{"formula": "rhombohedral SrZn2In", "sg": "R3m, no. 160", "case": "(11-20) slab, 8.8 Å thick film", "xc": "rev-vdW-DF2", "remark": "doubtful", "density of states within about 0.2 eV of the Fermi level [states/eV per atom]": 0.606}
{"formula": "MnRh2S4", "sg": "I41/amd", "xc": "r2SCAN", "lattice constant a [Å]": 7.078, "lattice constant c [Å]": 10.01}
{"formula": "tetragonal Zr4PtCu", "sg": "P4/mmm, no. 123", "case": "substitutional aluminum impurity at the platinum site, substituted fraction x = 1/4", "xc": "HSE06", "density of states within about 0.4 eV of the Fermi level [states/eV per atom]": 0.499}
{"formula": "Sc2Co3Al", "case": "slab cut parallel to the (10-10) plane, thickness t ≈ 9 Å (ordered-cell indices)", "xc": "GAM", "net moment [μB per atom]": 0.38}
{"formula": "monoclinic Mg2HgZn3S6", "sg": "Cm, no. 8", "xc": "r²SCAN+SOC", "computed widest gap near the Fermi level [eV]": 2.150, "computed gap between filled and empty levels [eV]": 2.150}
{"formula": "monoclinic KGaH", "sg": "C2/m, no. 12", "case": "substitutional rubidium impurity at the potassium site, substituted fraction x = 1/24", "xc": "HSE06", "remark": "doubtful", "computed widest gap near the Fermi level [eV]": 0.310, "computed gap between filled and empty levels [eV]": 0.310}
{"formula": "zinc-blende HgSe", "sg": "F-43m", "case": "Ti substituting for Hg, 1 in 16", "xc": "r2SCAN", "substitution energy [eV]": -1.41}
{"formula": "rhombohedral TaNb5C3", "sg": "R3, no. 146", "case": "substitutional molybdenum impurity at the tantalum site, substituted fraction x = 1/4", "xc": "PBEsol", "density of states within about 0.4 eV of the Fermi level [states/eV per atom]": 0.473}
{"formula": "rhombohedral manganese disulphide", "sg": "R-3m, no. 166", "observed": "MnS2 (Pa-3): ordered moment = 5 μB (for Mn, 4.2 K)", "xc": "HSE06", "largest spin moment on one atom [μB]": 3.368}
{"formula": "orthorhombic Ge3Si6C", "sg": "Imm2, no. 44", "xc": "HSE06", "remark": "doubtful: the average over energy may be far from the value at the Fermi level itself, and can even change the other way", "density of states within about 0.4 eV of the Fermi level [states/eV per atom]": 0.025}
{"formula": "Ag9Cu", "sg": "Pmmm", "case": "(110) surface, 9.3 Å film", "xc": "EAM (force field)", "surface energy [J/m²]": 0.86}
{"formula": "hexagonal BaIrGa2", "sg": "P63/mmc, no. 194", "case": "neutral hydrogen in an interstitial position, calculated in a cell of 32 atoms", "xc": "r2SCAN", "density of states within about 0.4 eV of the Fermi level [states/eV per atom]": 0.602}